crystal  space group  system  method  vacuum work function [eV]
Ir3Al4(0001)  R-3m  6.7 Å thick film  r2SCAN+rVV10+SOC  4.53
V3Cu  Cmmm  (010) surface, 7.8 Å film  r2SCAN+D3(BJ)  4.55
Ca2MgNi2(100)  Immm  6.2 Å thick film  OFR2  3.27
Hf2Zr2NbN5  I4mm  (110) surface, 6.7 Å film  HSE03  2.14